First-principles data

| crystal | space group | theory | remark | energy of mixing from Ca and Pb in the Fm-3m structure [meV/atom] |
|---|---|---|---|---|
| CaPb | P4/mmm | PET-OMAD-S (machine-learned potential) | doubtful: the cell and its end members may not have kept one structure | -572.4 |
| Ca3Pb | Pm-3m | PET-OMAD-S (machine-learned potential) | doubtful: the cell and its end members may not have kept one structure | -417.0 |